First-principles data

rhombohedral SrRhZnGa (R3m) / r2SCAN / CIE L* 77 / CIELAB a* 1 / CIELAB yellow-blue coordinate b* 2 / colour coordinate C* (CIELAB) 2